{"formula": "polar orthorhombic Hf0.5Zr0.5O2 (space group 29) with a cation-site Ti fraction of 18.8%", "case": "zero external stress, single Hf13Zr13Ti6O64 SQS cell, concerted ferroelectric switching via tetragonal geometry", "xc": "HSE06 on r2SCAN+rVV10 geometries", "remark": "the tetragonal structure is distorted", "theoretical band gap (at the transition state) [eV]": 4.52}